DFT results

Compound & Symmetry & System & Method & Remark & Result & experimental value \\
\hline
AlB$_4$N$_5$ & R3m, No. 160 & 15 GPa & DFT (PBEsol) & - & lowest zone-centre optic mode frequency (negative when imaginary) 168.2 cm⁻¹; Tr(κ$_L$)/3 at 300 K 261.4 W/mK; 300 K lattice thermal conductivity (LTC) transverse to the c axis 345.8 W/mK; directionally averaged lattice thermal conductivity at 300 K without isotope scattering 324.1 W/mK & - \\
Ba-Mg compound BaMg$_3$ & Pmmm, No. 47 & - & PBEsol+D3(BJ) & - & theoretical band gap 0.0 eV & - \\
AgZnInS$_3$ (silver zinc indium sulfide) & Cm, No. 8 & - & DFT (r2SCAN) & - & enthalpy of formation -0.7 eV atom⁻¹ & - \\
Zn$_5$SSe$_4$ & I$\bar{4}$m2, No. 119 & - & SOGGA & - & enthalpy of formation -0.6 eV atom⁻¹ & - \\
Hf-Zr compound HfZr$_4$ & I4/m, No. 87 & - & PET-OMat-S (machine-learned potential) & without LO-TO splitting & highest phonon wavenumber at q = 0 (without LO–TO splitting) 153 cm⁻¹ & - \\
Al$_2$Se$_5$ (aluminum selenide) & I4/m, No. 87 & +2% [100] uniaxial strain & DFT (PBEsol) & without LO-TO splitting & highest phonon wavenumber at q = 0 (without LO–TO splitting) 401 cm⁻¹ & - \\
RbInO2 & R-3m & - & TASK & - & electron effective mass 0.36 m₀ & - \\
brookite (titanium(IV) oxide) & - & - & DFT (r2SCAN) & - & length of lattice vector a 5.131 Å; unit-cell edge length b 9.191 Å; lattice parameter c 5.456 Å; D$_{calc}$ 4.124 g/cm³; average nearest-neighbour interatomic distance 1.877 Å; shortest O–neighbor distance in the first coordination shell 1.857 Å & a = 9.19 Å (oP24, on the paper's own axes), density 4130 kg/m³ (brookite, calculated from lattice parameters) \\
La-Ru-Al compound LaRu$_2$Al$_2$ & I4/mmm, No. 139 & - & DFT (PBEsol) & without LO-TO splitting & highest phonon wavenumber at q = 0 (without LO–TO splitting) 362 cm⁻¹ & - \\
Pb4SSe2Te & R3m & +1.5% biaxial strain in the (11-20) plane & r2SCANh & - & theoretical minimum vertical band gap 1.261 eV; strain energy 2.537 meV atom⁻¹; average in-plane stress (tensile positive) 0.869 GPa & - \\
TiPtS$_2$Se$_2$ & P$\bar{3}$m1, No. 164 & 4.5 GPa & r2SCAN+D3(BJ) & - & atomic volume 18 Å³ per atom & - \\
SrOBr & C2/m & - & HSE06+D3 & without LO-TO splitting & highest phonon wavenumber at q = 0 (without LO–TO splitting) 921 cm⁻¹ & - \\